a-InGaZnO4 obtained at a quenching rate of 270 K ps⁻¹, O atom (bonded to 2 In and 1 Zn; to 2 In and 2 Zn without the defect; 2.90 Å from the defect) at interstitial H (charge +1; as a hydroxyl; nearest metals In at 2.7 Å, Zn at 2.8 Å, In at 2.8 Å, In at 3.1 Å and In at 3.1 Å)
functional: LAK on r2SCAN geometries
remark: such values missed their lab check; a learned potential made the glass; includes a lasting rearrangement of the glass
nuclear quadrupole coupling constant C_Q of ¹⁷O: 3.30 MHz

amorphous oxide with a metal composition of In:Ga:Zn = 1:3:2, O atom (bonded to 2 Ga and 1 Zn; 3.13 Å from the defect) at an O vacancy holding one H (charge -1; as H on metal; the missing O was bonded to 2 In and 1 Ga; nearest metals Ga at 1.8 Å, In at 1.8 Å, In at 2.0 Å, Ga at 3.2 Å and Ga at 3.2 Å)
functional: HSE06 on r2SCAN geometries
remark: such values missed their lab check; a learned potential made the glass; it may ionize in a larger cell; metals trap two of the electrons, and in HSE06 such forms are almost never as stable as charge +1
nuclear quadrupole coupling constant C_Q of ¹⁷O: 4.99 MHz

amorphous In-Ga oxide (In:Ga = 1:1), O atom (bonded to 2 In and 1 Ga at 1.82 to 2.21 Å), defect-free, quenched sample 2
functional: r2SCAN meta-GGA
remark: such values missed their lab check; a learned potential made the glass
nuclear quadrupole coupling constant C_Q of ¹⁷O: 4.09 MHz
quadrupole asymmetry parameter η: 0.41

a-Ga2O3, O atom (bonded to 4 Ga; 3.22 Å from the defect) at interstitial H (charge -1; as a hydroxyl; nearest metals Ga at 2.6 Å, Ga at 2.6 Å, Ga at 2.8 Å, Ga at 2.9 Å and Ga at 3.1 Å)
functional: LAK on r2SCAN geometries
remark: such values missed their lab check; a learned potential made the glass; metals trap two of the electrons, and in HSE06 such forms are almost never as stable as charge +1; includes a lasting rearrangement of the glass
nuclear quadrupole coupling constant C_Q of ¹⁷O: -3.45 MHz

amorphous In-Ga-Zn oxide (In:Ga:Zn = 3:1:1), O atom (bonded to 1 In, 1 Ga and 2 Zn; to 2 In, 1 Ga and 1 Zn without the defect; 2.17 Å from the defect) at an O vacancy holding one H (charge +1; as H on metal; the missing O was bonded to 2 In and 1 Zn; nearest metals In at 1.8 Å, Zn at 1.9 Å, In at 2.1 Å, In at 3.3 Å and Zn at 3.4 Å)
functional: LAK on r2SCAN geometries
remark: such values missed their lab check; a learned potential made the glass; includes a lasting rearrangement of the glass
nuclear quadrupole coupling constant C_Q of ¹⁷O: -1.87 MHz

amorphous oxide with a metal composition of In:Ga:Zn = 3:1:2, O atom (bonded to 2 In, 1 Ga and 1 Zn at 1.79 to 2.29 Å), undefected host, quenched structure no. 4
functional: HSE06 on r2SCAN geometries
remark: such values missed their lab check; a learned potential made the glass
nuclear quadrupole coupling constant C_Q of ¹⁷O: -3.53 MHz

amorphous indium-gallium oxide (2:1 In:Ga), O atom (bonded to 2 In and 1 Ga; 2.68 Å from the defect) at interstitial H (charge -1; as H on metal; nearest metals In at 1.8 Å, In at 2.2 Å, Ga at 2.3 Å, In at 2.6 Å and Ga at 3.5 Å)
functional: HSE06 on r2SCAN geometries
remark: such values missed their lab check; a learned potential made the glass; usually not the lowest form at this charge
nuclear quadrupole coupling constant C_Q of ¹⁷O: 5.96 MHz

amorphous oxide with a metal composition of In:Ga:Zn = 1:1:4, O atom (bonded to 1 In and 3 Zn; 3.58 Å from the defect) at interstitial H (charge +1; as a hydroxyl; nearest metals Zn at 2.4 Å, Zn at 2.4 Å, Zn at 2.5 Å, Zn at 2.7 Å and Zn at 2.8 Å)
functional: r2SCAN meta-GGA
remark: such values missed their lab check; a learned potential made the glass
nuclear quadrupole coupling constant C_Q of ¹⁷O: 3.02 MHz
quadrupole asymmetry parameter η: 0.76

amorphous oxide with a metal composition of In:Ga:Zn = 2:1:1, O atom (bonded to 1 In, 1 Ga and 1 Zn; 3.04 Å from the defect) at an O vacancy holding two H (charge +2; as one H on metal and a hydroxyl; the missing O was bonded to 1 In, 1 Ga and 1 Zn; nearest metals Ga at 1.8 Å, Zn at 2.1 Å, In at 2.1 Å, Ga at 3.0 Å and Zn at 3.6 Å)
functional: r2SCAN meta-GGA
remark: such values missed their lab check; a learned potential made the glass; includes a lasting rearrangement of the glass
nuclear quadrupole coupling constant C_Q of ¹⁷O: 4.48 MHz
quadrupole asymmetry parameter η: 0.20

amorphous Ga-Zn oxide (Ga:Zn = 1:1), O atom (bonded to 2 Ga and 2 Zn; to 1 Ga and 2 Zn without the defect; 3.86 Å from the defect) at an O vacancy (charge +2; the missing O was bonded to 1 Ga and 3 Zn; nearest metals Ga at 2.1 Å, Zn at 2.2 Å, Zn at 2.2 Å, Zn at 2.2 Å and Ga at 3.0 Å)
functional: LAK on r2SCAN geometries
remark: such values missed their lab check; a learned potential made the glass; includes a lasting rearrangement of the glass
nuclear quadrupole coupling constant C_Q of ¹⁷O: -3.21 MHz

amorphous oxide with a metal composition of In:Ga:Zn = 5:1:3, O atom (bonded to 3 In at 2.07 to 2.16 Å), undefected host, quenched structure no. 2
functional: HSE06 on r2SCAN geometries
remark: such values missed their lab check; a learned potential made the glass
nuclear quadrupole coupling constant C_Q of ¹⁷O: 4.39 MHz

amorphous indium-gallium oxide (3:1 In:Ga), O atom (bonded to 3 In and 1 Ga at 2.09 to 2.24 Å), undefected host, quenched structure no. 3
functional: HSE06 on r2SCAN geometries
remark: such values missed their lab check; a learned potential made the glass; the sign means little, as η is near 1
nuclear quadrupole coupling constant C_Q of ¹⁷O: -1.78 MHz